Calculated properties

CCSD(T)//ωB97M-V run on gas-phase reaction Sc(NEtMe)3 + H2O → Sc(NEtMe)2(OH) + HNEtMe (remark: not checked against measurements; the saddle lies below the separated products; the reactants first form a complex; the barrier from the reactants' complex may be much higher) finished: single-step enthalpy barrier at 298 K from separated reactants = -90.2 kJ/mol
PBE0-D3(BJ) run on gas-phase reaction GaH2(vinyl) → GaH + C2H4 (remark: not checked against measurements) finished: HTS − H_reactants at 298 K, single step = 245.4 kJ/mol, entropy change from reactants to transition state at 298 K and 1 bar, one step = 7 J/(mol K)
PBE0-D3(BJ)//ωB97X-D3(BJ) run on gas-phase formation of ZnClI and HCl from ZnCl₂ and HI by protonolysis (remark: the same calculation in ωB97M-V missed its lab check on activation energies) finished: ΔH‡(298 K) relative to separated reactants on the singlet surface = -14.9 kJ/mol
r²SCAN+rVV10//PBE0-D3(BJ) run on gas-phase reaction Si(CH3)3(N(C(CH3)(NCH(CH3)2))(CH(CH3)2)) → Si(CH3)3(N(C(CH3)(NH))(CH(CH3)2)) + CH3CHCH2 (remark: the same calculation in ωB97M-V missed its lab check on main-group barriers) finished: transition-state enthalpy relative to reactants at 298 K, one step = 250.1 kJ/mol